Crystal & System & Method & Remark & Result \\
\hline
bromine-doped In2O3 (Ia-3) with [Br_O] = 1.9×10²¹ cm⁻³ (4.17% of that sublattice) & periodic neutral impurities, r2SCAN lattice of the undoped host, spin-orbit coupling neglected & r²SCAN & not checked against measurements & Fermi level position above the CBM 1.680 eV \\
hexagonal ZnO (P63mc) in which Y substitutes for 1.39% of the Zn (dopant concentration 5.9×10²⁰ cm⁻³) & periodic neutral impurities, r2SCAN lattice of the undoped host, spin-orbit coupling neglected & TASK on r²SCAN geometries & not checked against measurements & EF relative to the CB edge (undoped host, equal number of excess electrons, jellium countercharge) 0.793 eV \\
O-substituted cubic BN (F-43m) ([O] = 1.3×10²¹ cm⁻³, 1.56% of N sites) & periodic neutral impurities, r2SCAN lattice of the undoped host, spin-orbit coupling neglected & r²SCAN & not checked against measurements & Fermi energy measured from the bottom of the conduction band for rigid filling of the undoped host bands with as many electrons 0.480 eV; Fermi-level density of states N(EF) for the same number of electrons in rigid host bands 4.4e+21 per eV per cm³ \\
InGaZnO4 (R3m) with Sb on 4% of the Zn sites (4.9×10²⁰ cm⁻³) & crystal with Ga and Zn in separate layers, periodic array of neutral dopants, at the undoped r2SCAN lattice, site symmetry m, no spin-orbit coupling & r²SCAN & not checked against measurements & EF relative to the CB edge (undoped host, equal number of excess electrons, jellium countercharge) 0.789 eV \\
BAs (F-43m) with S on 6.25% of the As sites (2.3×10²¹ cm⁻³) & periodic array of neutral dopants, at the undoped r2SCAN lattice, no spin-orbit coupling & r²SCAN & not checked against measurements & Fermi energy measured from the bottom of the conduction band for rigid filling of the undoped host bands with as many electrons 0.440 eV; Fermi-level density of states N(EF) for the same number of electrons in rigid host bands 9.4e+21 per eV per cm³ \\
silicon-doped AlP (F-43m) with a dopant concentration of 7.6×10²⁰ atoms/cm³ (3.12% of the aluminum replaced) & periodic neutral impurities, r2SCAN lattice of the undoped host, spin-orbit coupling neglected & LAK on r²SCAN geometries & not checked against measurements & Fermi energy measured from the bottom of the conduction band for rigid filling of the undoped host bands with as many electrons 0.324 eV; Fermi-level density of states N(EF) for the same number of electrons in rigid host bands 4.1e+21 per eV per cm³ \\
α-phase Ga2O3 (space group R-3c) with 3.12% of the Ga atoms replaced by Sn (1.3×10²¹ cm⁻³) & periodic neutral impurities, r2SCAN lattice of the undoped host, spin-orbit coupling neglected & TASK on r²SCAN geometries & not checked against measurements & Fermi energy measured from the bottom of the conduction band for rigid filling of the undoped host bands with as many electrons 1.208 eV; Fermi-level density of states N(EF) for the same number of electrons in rigid host bands 2e+21 per eV per cm³ \\
hexagonal InN (P63mc) in which O substitutes for 1.39% of the N (dopant concentration 4.5×10²⁰ cm⁻³) & periodic neutral impurities, r2SCAN lattice of the undoped host, spin-orbit coupling neglected & LAK on r²SCAN geometries & not checked against measurements & Fermi level position above the CBM 1.175 eV \\
Si3Ge (P-4m2) with As on 1.04% of the Si sites (3.8×10²⁰ cm⁻³) & ordered alloy, periodic array of neutral dopants, site beside 2 Si and 2 Ge, at the undoped r2SCAN lattice, site symmetry mm2, no spin-orbit coupling & LAK on r²SCAN geometries & not checked against measurements; another form is close in energy, and other methods may prefer it; the sampled k-points may miss some valleys & EF relative to the CB edge (undoped host, equal number of excess electrons, jellium countercharge) 0.266 eV \\
tellurium-doped InSb (F-43m) with a dopant concentration of 4.5×10²⁰ atoms/cm³ (3.12% of the antimony replaced) & periodic dopant array, charge state q = 0, cell fixed to the undoped r2SCAN+rVV10 lattice, no SOC & r²SCAN & not checked against measurements & Fermi energy measured from the bottom of the conduction band for rigid filling of the undoped host bands with as many electrons 0.942 eV; Fermi-level density of states N(EF) for the same number of electrons in rigid host bands 2.6e+21 per eV per cm³ \\
MgZnO2 (space group 26, Pmc2₁) with an Nb concentration of 6.6×10²⁰ cm⁻³ on Mg sites (3.12% of them) & non-SOC calculation, ordered alloy host at its undoped r2SCAN lattice constants, periodic neutral impurity array & LAK on r²SCAN geometries & not checked against measurements & Fermi energy measured from the bottom of the conduction band for rigid filling of the undoped host bands with as many electrons 0.740 eV; Fermi-level density of states N(EF) for the same number of electrons in rigid host bands 1.6e+21 per eV per cm³ \\
Zn2SnO4 (P4122) with Ti on 12.5% of the Zn sites (3.1×10²¹ cm⁻³) & periodic array of neutral dopants, site beside 6 O, at the undoped r2SCAN lattice, no spin-orbit coupling & HSE06 on r²SCAN geometries & not checked against measurements & Fermi energy measured from the bottom of the conduction band for rigid filling of the undoped host bands with as many electrons 1.938 eV; Fermi-level density of states N(EF) for the same number of electrons in rigid host bands 3.4e+21 per eV per cm³ \\
wz-CdS (P6_3mc) with 1.39% In substitution on the Cd sublattice, 2.8×10²⁰ cm⁻³ & periodic dopant array, charge state q = 0, cell fixed to the undoped r2SCAN+rVV10 lattice, no SOC & TASK on r²SCAN geometries & not checked against measurements & Fermi energy measured from the bottom of the conduction band for rigid filling of the undoped host bands with as many electrons 0.571 eV; Fermi-level density of states N(EF) for the same number of electrons in rigid host bands 8.9e+20 per eV per cm³ \\
α-phase Ga2O3 (space group R-3c) with 6.25% of the Ga atoms replaced by Ta (2.6×10²¹ cm⁻³) & periodic neutral impurities, r2SCAN lattice of the undoped host, spin-orbit coupling neglected & HSE06 on r²SCAN geometries & not checked against measurements; dopant states pin the Fermi level, so the carrier count is an estimate & Fermi energy measured from the bottom of the conduction band for rigid filling of the undoped host bands with as many electrons 0.486 eV; Fermi-level density of states N(EF) for the same number of electrons in rigid host bands 7.9e+20 per eV per cm³ \\
ZnSe (F-43m) with Cl on 3.12% of the Se sites (6.9×10²⁰ cm⁻³) & periodic array of neutral dopants, at the undoped r2SCAN lattice, no spin-orbit coupling & r²SCAN & not checked against measurements & Fermi energy measured from the bottom of the conduction band for rigid filling of the undoped host bands with as many electrons 1.164 eV; Fermi-level density of states N(EF) for the same number of electrons in rigid host bands 1.9e+21 per eV per cm³ \\
Se-doped 3C-SiC (F-43m) with 3.12% of the C sites substituted (1.5×10²¹ cm⁻³) & periodic neutral impurities, r2SCAN lattice of the undoped host, spin-orbit coupling neglected & r²SCAN & not checked against measurements; the Fermi level is uncertain & Fermi level position above the CBM 0.735 eV \\